r2SCAN+rVV10 predicts that the reaction O-InMe2* + O3 → O-InMe(OOOMe)* (oxidant's insertion; following O-H* + InMe3 → O-InMe2* + CH4; the grafted In is bonded to one O and one OH of the surface) on hydroxylated bixbyite In2O3(111), OH_br density = 3.4 nm⁻² (br = bridging) (1.78 nm² cell) (remark: the saddle may be that of another motion) has a ZPE correction to the transition state energy, referenced to the separated reactants of -0.03 eV.
r2SCAN+rVV10 gives the reaction Y-O + NH3 → Y-NH2 + H-O of one molecule with one Y-O bond in Y2Si2O7 with an amorphous structure (at one 2.3 Å bond picked as typical, with the attacked Y bonded to 7 O, and the leaving O to 4 Y at angles of 98°, 105° and 125° to the bond) (remark: a learned potential made the glass; other bonds change too; the attacked bond doesn't fully break) a ZPE correction to the TS energy (relative to the gas-phase molecule and the empty glass) of 0.03 eV and a zero-point energy correction to the reaction energy (relative to the free gas and the empty glass) of 0.10 eV.
r2SCAN+rVV10 gives the etch step (*Ge)2(*GeH)GeCl + Cl(g) → (*Ge)2GeCl2 + *GeH• (Cl• breaking the Ge-Ge dimer bond) on Ge(100)-(2×1), with one H on each dimer atom (1.28 nm² cell) (remark: its electronic state is in doubt; the etchant has already bound at the start; the saddle may be that of another motion; without the halogen atom's spin-orbit coupling) a ZPE correction to the transition-state energy (vs. separated reactants) of 0.01 eV.
r2SCAN+rVV10 predicts that the reaction Si-Si + HBr → Si-Br + H-Si of one molecule with one Si-Si bond in Si40C44H60 model of a-SiC:H at 42 at% H (at one 2.39 Å bond picked as typical, with the attacked Si bonded to 1 H, 2 C and 1 Si, and the leaving Si to 2 C and 2 Si at angles of 95°, 115° and 130° to the bond) (remark: the glass is a bond-switching model; the highest of 2 saddles) has a ZPE correction to the TS energy (relative to the gas-phase molecule and the empty glass) of -0.02 eV.
r2SCAN+rVV10 gives the reaction O-SnMe(NMe2)2* + O3 → O-Sn(NMe2)2(OOOMe)* (oxidant's insertion; following O-H* + SnMe(NMe2)3 → O-SnMe(NMe2)2* + HNMe2; the grafted Sn is bonded to one O of the surface) on hydroxylated (101) surface of α-cristobalite SiO2, 4.9 OH nm⁻², all single silanols (1.63 nm² cell) (remark: a structure isn't fully relaxed; its electronic state is in doubt) a ZPE correction to the transition state energy, referenced to the separated reactants of -0.01 eV.
r2SCAN+rVV10 gives the reaction Ge-Se + CH3OH → Ge-OCH3 + H-Se of one molecule with one Ge-Se bond in GeSe with an amorphous structure (at one 2.58 Å bond picked as typical, with the attacked Ge bonded to 2 Se and 1 Ge, and the leaving Se to 3 Ge at angles of 92° and 93° to the bond) (remark: a learned potential made the glass; other bonds change too; includes a lasting rearrangement of the glass) a ZPE correction to the TS energy (relative to the gas-phase molecule and the empty glass) of -0.08 eV and a zero-point energy correction to the reaction energy (relative to the free gas and the empty glass) of -0.03 eV.
r2SCAN+rVV10 predicts that the reaction Si-N + HCl → Si-Cl + H-N of one molecule with one Si-N bond in Hf2Si2O5N2 with an amorphous structure (at one 1.75 Å bond picked for a low transition state, with the attacked Si bonded to 2 O and 2 N, and the leaving N to 3 Si at angles of 110° and 120° to the bond) (remark: a learned potential made the glass; other bonds change too; the attacked bond doesn't fully break; a higher saddle may lie on the way) has a ZPE correction to the TS energy (relative to the gas-phase molecule and the empty glass) of 0.01 eV.
r2SCAN+rVV10 gives the reaction Si-N + HCl → Si-Cl + H-N of one molecule with one Si-N bond in Si2N2O with an amorphous structure (at one 1.72 Å bond picked for a low transition state, with the attacked Si bonded to 1 O and 3 N, and the leaving N to 3 Si at angles of 87° and 122° to the bond) (remark: a learned potential made the glass; the highest of 2 saddles; the attacked bond doesn't fully break) a ZPE correction to the TS energy (relative to the gas-phase molecule and the empty glass) of 0.00 eV.
r2SCAN+rVV10 predicts that the reaction NH2(g) + H* → NH3(g) (abstraction by a radical) at a surface Si atom on H-saturated 3C-SiC(001) (2×1) surface (1.52 nm² cell) has a ZPE correction to the transition state energy, referenced to the separated reactants of 0.03 eV and a ΔZPE of reaction (separated reactants → separated products) of 0.18 eV.
r2SCAN+rVV10 predicts that the reaction Ti-O + H2S → Ti-SH + H-O of one molecule with one Ti-O bond in TiO2 with an amorphous structure (at one 2.17 Å bond picked as typical, with the attacked Ti bonded to 6 O, and the leaving O to 3 Ti at angles of 102° and 112° to the bond) (remark: a learned potential made the glass; other bonds change too; the attacked bond doesn't fully break; includes a lasting rearrangement of the glass) has a ZPE correction to the TS energy (relative to the gas-phase molecule and the empty glass) of 0.06 eV and a zero-point energy correction to the reaction energy (relative to the free gas and the empty glass) of 0.19 eV.
r2SCAN+rVV10 predicts that the reaction W-O + H2 → W-H + H-O of one molecule with one W-O bond in WO3 with an amorphous structure (at one 1.83 Å bond picked as typical, with the attacked W bonded to 6 O, and the leaving O to 2 W at an angle of 112° to the bond) (remark: a learned potential made the glass; its cells are open ones, with large voids; reducing the cations instead may be far more favourable; the attacked bond doesn't fully break) has a ZPE correction to the TS energy (relative to the gas-phase molecule and the empty glass) of 0.12 eV and a zero-point energy correction to the reaction energy (relative to the free gas and the empty glass) of 0.27 eV.
r2SCAN+rVV10 predicts that the etch step Cl(g) → Cl (on its neighbour Si), with none of the surface's bonds parted (the first reaction of Cl• near the Si-Si back bond of (*O)(*Si)(*SiCl)SiCl; O inserted in one of its back bonds) on Si(100)-(2×1) passivated with one Cl per dimer atom (two per dimer) (1.18 nm² cell) (remark: its electronic state is in doubt; the etchant has already bound at the start; the saddle may be that of another motion; without the halogen atom's spin-orbit coupling) has a ZPE correction to the transition-state energy (vs. separated reactants) of 0.00 eV.
r2SCAN+rVV10 predicts that the reaction Al-O + NH3 → Al-NH2 + H-O of one molecule with one Al-O bond in amorphous Al3O3N (at one 1.77 Å bond picked as typical, with the attacked Al bonded to 3 O and 1 N, and the leaving O to 3 Al at angles of 112° and 114° to the bond) (remark: a learned potential made the glass; other bonds change too; the attacked bond doesn't fully break; a higher saddle may lie on the way) has a ZPE correction to the TS energy (relative to the gas-phase molecule and the empty glass) of 0.12 eV.